Calculations on Ti4Mo2CoNi (space group I4/mmm) with LDA (VWN) (remark: doubtful: it includes the strain energy of another functional's geometry) yield an alloy formation enthalpy from the P4/mmm parent compounds Ti2MoNi and Ti2MoCo of -5.400 meV atom⁻¹.